Calculated properties

When atomic Cl adsorbed on α-cristobalite SiO2(101) with 4.9 single silanols per nm² (coverage 0.61 per nm²) is calculated with ωB97M-V//r2SCAN+rVV10 (remark: the same calculation in r2SCAN+rVV10 missed its lab check), the electronic adsorption energy ΔE_ads, exothermic negative is -0.21 eV and the adsorption energy referenced to half a gas-phase Cl2 molecule is 1.04 eV.